Simulation summary

- hydroxylated α-cristobalite SiO2(101) (single silanols, 4.9 OH/nm²), C atom (in C4H11O2Si; bonded to 2 H, C and Si) of the adsorbed product of the step O-Si(nPr)(OMe)2* + H2O → O-Si(nPr)(OH)(OMe)* + MeOH (earlier: Si(nPr)(OMe)3 binds at O-H and loses OMe as MeOH), areal coverage of 0.61 per square nanometer: r2SCAN on r2SCAN+rVV10 geometries (remark: the product may have lower forms) ground-state q_Bader(C) -0.69 e, Bader charge on core-ionised C, counting the hole's positive charge -1.38 e, screening electrons gained by the adsorbate with the core hole (Bader count, which overstates charge transfer) 0.09